Calculated properties

crystal  space group  case  theory  result
SrLa₂WO₇  No. 14  neutral vacant Sr site (Va_Sr), Sr-rich  r²SCAN  E_f 8.45 eV
YScPt₂Ga₄  No. 38  (102) surface, terminated by half a layer of Sc over Y  r²SCAN  work function φ 3.04 eV